DFT results

Q: What does r2SCAN+rVV10 give for tetragonal KBiSnCl6 in P42nm?
A: The quadrupole coupling size (Bi) is 62.2 MHz, the highest NQR line (Bi) is 10.3 MHz, the field gradient Vzz (Sn) is -2.33 ×10²¹ V/m² and the field gradient's asymmetry (Sn) is 0.03.

Task: estimate the r2SCAN meta-GGA result for rhombohedral LaNiRhZn in R3m.
Answer: quadrupole coupling size (Zn) 26.2 MHz and highest NQR line (Zn) 7.85 MHz

Q: What does r2SCAN meta-GGA give for CsSmO2 in P63/mmc?
A: The quadrupole coupling size (O) is 0.222 MHz and the highest NQR line (O) is 0.067 MHz.

Task: estimate the r2SCAN+U result for NiZrTeO6 in P-31c.
Answer: quadrupole coupling size (O) 6.81 MHz and highest NQR line (O) 1.96 MHz

Task: estimate the r2SCAN meta-GGA result for orthorhombic Sc2Pt3Ge2 in Pbam.
Answer: quadrupole coupling size (Ge) 25.8 MHz and highest NQR line (Ge) 4.13 MHz

Q: What does r2SCAN meta-GGA give for orthorhombic CaAu5Zn2 in Immm?
A: The quadrupole coupling size (Zn) is 16.4 MHz and the highest NQR line (Zn) is 4.83 MHz.

Task: estimate the r2SCAN meta-GGA result for monoclinic ZrTiNb4 in P2/m.
Answer: quadrupole coupling size (Ti) 10.6 MHz and highest NQR line (Ti) 2.15 MHz

Task: estimate the r2SCAN meta-GGA result for monoclinic Na(N2H4)2(BH4) in Cc.
Answer: quadrupole coupling size (B) 0.088 MHz and highest NQR line (B) 0.046 MHz

Task: estimate the r2SCAN meta-GGA result for monoclinic Na3Mn2ScSe6 in C2/m.
Answer: quadrupole coupling size (Sc) 1.77 MHz and highest NQR line (Sc) 0.378 MHz

Q: What does r2SCAN+rVV10 give for In6GaBi2 in C2/m?
A: The quadrupole coupling size (Bi) is 119 MHz and the highest NQR line (Bi) is 18.7 MHz.

Task: estimate the r2SCAN meta-GGA result for orthorhombic ScZnGa4 in Immm.
Answer: quadrupole coupling size (Zn) 9.99 MHz, highest NQR line (Zn) 2.65 MHz, field gradient Vzz (Ga) 6.45 ×10²¹ V/m², field gradient's asymmetry (Ga) 0.32, quadrupole coupling size (Ga) 26.7 MHz and highest NQR line (Ga) 13.6 MHz

Task: estimate the r2SCAN meta-GGA result for monoclinic Li2BiSbSe4 in P2/m.
Answer: quadrupole coupling size (Sb) 20.5 MHz and highest NQR line (Sb) 6.09 MHz

Q: What does r2SCAN meta-GGA give for monoclinic AuSbAs2 in C2/m?
A: The quadrupole coupling size (As) is 45.4 MHz and the highest NQR line (As) is 23.9 MHz.

Q: What does r2SCAN meta-GGA give for orthorhombic Sr2Ca5Sn3N2 in Cmmm?
A: The quadrupole coupling size (N) is 0.209 MHz and the highest NQR line (N) is 0.191 MHz.

Q: What does r2SCAN+rVV10 give for monoclinic SrCuTaS4 in P21/m?
A: The quadrupole coupling size (Cu) is 16.7 MHz, the highest NQR line (Cu) is 8.84 MHz, the field gradient Vzz (Ta) is -18.8 ×10²¹ V/m², the field gradient's asymmetry (Ta) is 0.14, the quadrupole coupling size (Ta) is 1441 MHz and the highest NQR line (Ta) is 308 MHz.

Task: estimate the r2SCAN+U+rVV10 result for tetragonal Rb4CrBr6 in P4/mnc.
Answer: quadrupole coupling size (Cr) 27.0 MHz and highest NQR line (Cr) 13.5 MHz